Computed values

[PBEsol] CoPTe (space group Pmn21), (100) surface, 5.4 Å film: workfunction = 4.82 eV
[HSE06] Mg6La2Ge3 (space group P-62m, hexagonal), (10-10) face, 14.2 Å thick: workfunction = 3.70 eV
[r²SCAN] WNi8 (space group I4/mmm), (001) surface, 5.3 Å film: workfunction = 4.90 eV
[LDA] La2Co2Ge2N (space group C2/m, monoclinic), (010) face, 3.9 Å thick: workfunction = 3.75 eV
[r²SCAN] V3Mo3Sb2 (space group R32, rhombohedral), (10-10) face, 4.1 Å thick: workfunction = 4.06 eV
[r²SCAN+SOC] Sc2ZrN2 (space group R-3m, rhombohedral), (11-20) face, 11.2 Å thick: workfunction = 3.08 eV
[r²SCAN+rVV10+SOC] ZrPt2Se4Te2 (space group Cm, monoclinic), ultrathin sheet, 2 monolayers (remark: doubtful): workfunction = 4.97 eV
[PBEsol] Mg8La, (110) surface slab, thickness ≈ 14 Å, indexed as {100} in the underlying cubic cell: workfunction = 3.43 eV
[PBEsol+D3(BJ)] SrCaAuN (space group Cmcm, orthorhombic), (001) face, 9.8 Å thick: workfunction = 2.54 eV
[LDA] ScZrTi2P2 (space group I4mm, tetragonal), (100) face, 5.5 Å thick: workfunction = 3.72 eV
[PBEsol] UNI, neutral vacancy on the I sublattice in a sheet, calculated in a cell of 24 atoms (remark: doubtful): workfunction = 3.74 eV
[PBEsol] W2PtPd3 (space group Pmm2, orthorhombic), (110) face, 9.0 Å thick: workfunction = 5.21 eV
[PBEsol] SnNi2Se3 (space group P-3m1, trigonal), (0001) face, 15.2 Å thick: workfunction = 4.59 eV
[r²SCAN] Na2Nb2Se3S (space group P3m1), (11-20) surface, 7.0 Å film: workfunction = 3.68 eV
[LDA] Rh2Cu2Zn3 (space group R-3m, rhombohedral), (0001) face, 12.0 Å thick: workfunction = 4.79 eV
[r²SCAN] La6Al7 (space group R-3m, rhombohedral), (10-11) face, 9.9 Å thick: workfunction = 2.81 eV
[PBEsol] CoCuSnBi (space group P3m1), (11-20) surface, 4.1 Å film: workfunction = 4.23 eV
[HISS] Hf2IrPd, (001) surface slab, about 9 Å thick, orientation given in the ordered crystal's axes, with nickel in place of the outermost iridium: workfunction = 3.88 eV
[r²SCAN] HfNb2N (space group P4/nmm), (100) surface, 9.7 Å film: workfunction = 3.51 eV
[r²SCAN+SOC] Y6Al2N (space group Fm-3m, cubic), (111) face, 16.4 Å thick: workfunction = 3.54 eV
[LDA] YGe (space group Pnma, orthorhombic), (100) face, 3.9 Å thick: workfunction = 2.96 eV
[vdW-DF2] MgIrRhAl (space group F-43m, cubic), (110) face, 8.5 Å thick: workfunction = 4.73 eV
[r²SCAN] Sc3GeTe2 (space group Fddd), (001) surface, 18.0 Å film: workfunction = 3.70 eV
[LDA] W2ReS6 (space group Cm, monoclinic), ultrathin sheet, layer count 1: workfunction = 4.11 eV